First-principles data

Formula & Case & Method & Remark & Electron affinity [eV] \\
\hline
H6 Na2 O6 Sn1 & free-standing 2D crystal & PBE & - & 1.71 \\
manganese phosphorus trisulfide & free-standing 2D crystal, in the MnPSe3 lattice & LDA & - & 5.39 \\
tungsten disulphide & free-standing 2D crystal & PBEsol & - & 3.78 \\
Bi2 Se1 Te2 & free-standing 2D crystal & HSE06 & - & 4.54 \\
Al2 Se1 Te1 & free-standing 2D crystal, in the Ga2TeSe lattice & PBEsol & doubtful & 3.74 \\
BiSb3Se3Te3 & sheet & r²SCAN & - & 4.60 \\
Mo1 O6 W1 & free-standing 2D crystal, both in-plane lattice constants changed by -1.5% & PBEsol+U & doubtful & 7.44 \\
Mo2 S1 Se3 & free-standing 2D crystal, both in-plane lattice constants changed by +0.75% & PBE & doubtful & 4.31 \\